crystal; symmetry; system; theory; on-site force constant of Co (softest direction) [eV/Å²]; on-site force constant of Co (intermediate direction) [eV/Å²]; on-site force constant of Co (stiffest direction) [eV/Å²]
monoclinic hafnia; P2_1/c; Co replacing Hf, charge state -2, 3 unpaired electrons; r2SCAN meta-GGA; 6.8; 8.4; 9.9